Computed values

Crystal	Symmetry	Method	Remark	Energy of mixing ΔE_mix (reference states: SnO2 and GeO2, both in space group P42/mnm) [meV/atom]
SnGeO4	I41md	HSEsol	doubtful: it includes the strain energy of another functional's geometry	47.38